Simulation summary

W<sub>4</sub>Cr<sub>9</sub> (space group R-3m) | DFT (r2SCAN) | volume scaling exponent of the magnetic moment 2.24 | bulk modulus −V(∂P/∂V) 264 GPa
Sc<sub>6</sub>BTe<sub>5</sub> (space group C2/m) | DFT (r2SCAN) | volume scaling exponent of the magnetic moment 2.77 | bulk modulus −V(∂P/∂V) 59.8 GPa
BiMnO4 (space group I41md) | r2SCAN+U | volume scaling exponent of the magnetic moment 0.18 | bulk modulus −V(∂P/∂V) 143 GPa
Ti2CuAl3 (space group R-3m) | DFT (r2SCAN) | volume scaling exponent of the magnetic moment 0.83 | bulk modulus −V(∂P/∂V) 127 GPa
Y2Fe2CP2 (space group C2/m) | DFT (r2SCAN) | volume scaling exponent of the magnetic moment 4.42 | bulk modulus −V(∂P/∂V) 89.7 GPa
ZrNbMn<sub>2</sub> (space group P4/mmm) | DFT (r2SCAN) | volume scaling exponent of the magnetic moment 1.19 | bulk modulus −V(∂P/∂V) 91.0 GPa
CrRhPt2 (space group P4/mmm) | DFT (r2SCAN) | volume scaling exponent of the magnetic moment 1.64 | bulk modulus −V(∂P/∂V) 236 GPa
CrZr<sub>3</sub>S<sub>6</sub> (space group R-3) | DFT (r2SCAN) | volume scaling exponent of the magnetic moment 0.63 | bulk modulus −V(∂P/∂V) 55.3 GPa
CaNi<sub>12</sub> (space group I4/mmm) | DFT (r2SCAN) | volume scaling exponent of the magnetic moment 0.81 | bulk modulus −V(∂P/∂V) 164 GPa
HfWMn (space group Imma) | DFT (r2SCAN) | volume scaling exponent of the magnetic moment 2.28 | bulk modulus −V(∂P/∂V) 180 GPa
Ti<sub>3</sub>NbZn<sub>8</sub> (space group P3m1) | DFT (r2SCAN) | volume scaling exponent of the magnetic moment 0.78 | bulk modulus −V(∂P/∂V) 126 GPa
Sc<sub>4</sub>TiGa<sub>5</sub> (space group P4/mmm) | DFT (r2SCAN) | volume scaling exponent of the magnetic moment 1.21 | bulk modulus −V(∂P/∂V) 86.2 GPa